Computed values

1. BaPd2Au (#166): BEEF-vdW E_f -0.56 eV per atom
2. LaH2Br (R-3m): rev-vdW-DF2 E_f -1.24 eV per atom
3. ordered ZrCuSiAs0.5P0.5 (#99): r2SCAN meta-GGA E_f -0.74 eV per atom
4. NbVRh2Pt2Zn2 (#21): r2SCAN+D3(BJ)-ATM E_f -0.59 eV per atom